Computed values

compound	symmetry	case	functional	result
trigonal Fe₃Ga₅O₁₂ (iron gallium oxide)	P3̄m1	-	r2SCAN	bulk modulus 206 GPa
SrB2O3(OH)2	Cm	-	HSE06	calculated least direct gap 5.86 eV
tetragonal ZrSnGe (zirconium tin germanide)	P4/nmm	-	r2SCAN	net moment 0.00 μB per atom
rhombohedral Lu₂Sc₇N₉ (lutetium scandium nitride)	R3̄	-	HSE06	calculated band gap 0.87 eV
triclinic PNO₅	P1̄	-	r2SCAN+rVV10	volume 12.4 Å³ per atom
orthorhombic CuFe₂O₄ (copper ferrite)	Imma	transition: Néel	HSE06 fit to orders	mean-field Néel temperature by the fit to orders in HSE06 872 K; Curie-Weiss temperature by the fit to orders in HSE06 -865 K
orthorhombic intermetallic MnRu₂	Cmcm	-	r2SCAN	energy of formation -0.02 eV per atom
rhombohedral Sc₄As₂S₃	R3̄m	-	r2SCAN+rVV10	energy of formation -1.84 eV per atom
cubic Mn₄Li₆TeF₁₂	I4̄3m	-	r2SCAN+U	net moment per magnetic atom with spins free to turn 0.00 μB
tetragonal CoNiB (cobalt nickel boride)	P4/mbm	(101)-oriented surface	r2SCAN	work function 4.66 eV
orthorhombic CaPtO₃ (calcium platinum oxide)	Pnma	ISPIN = 1	r2SCAN+rVV10	energy of formation -1.79 eV per atom
orthorhombic WSeF₂	Pnnm	-	r2SCAN+U+rVV10	net moment 0.00 μB per atom